First-principles data

| formula | space group | functional | remark | top zone-centre optical mode [1/cm] |
|---|---|---|---|---|
| KSeO<sub>4</sub> | P-1, no. 2 | PBEsol | without LO-TO splitting | 925 |
| C<sub>5</sub>H<sub>5</sub>NTe<sub>3</sub> | P-1, no. 2 | PET-OMat-S+D3(BJ) (machine-learned potential) | without LO-TO splitting | 3042 |